Calculated properties

| Compound | System | Theory | Remark | TS energy vs. gas-phase reactant [eV] |
|---|---|---|---|---|
| cleavage reaction N2H4(a) → 2 NH2(a) on the C2H5-covered Ru(0001) facet (5.9 C2H5 per square nanometre) | 1.02 nm² cell | rev-vdW-DF2 | this method missed its lab check on clean surfaces' barriers; any barrier to entering the layer is left out | -0.20 |
| the reaction Mo(CH2CHCH2)Cp(CO)2* → Mo(CH2CHCH2)Cp(CO)* + CO* on Mo(321) precovered with 6.6 CO per nm² | 1.67 nm² cell | optB88-vdW//rev-vdW-DF2 | the same calculation in rev-vdW-DF2 missed its lab check on clean surfaces' barriers; the saddle has no imaginary mode on a rigid slab; any barrier to entering the layer is left out; the saddle is mainly another motion than the bond's breaking | -3.36 |